CsAgV2Cl8 in P-3 by r²SCAN+U+rVV10 shifted to the HSE06 gap => real part of the refractive index at 589 nm with the electric field perpendicular to c 1.89, refractive index nc at 589 nm 1.85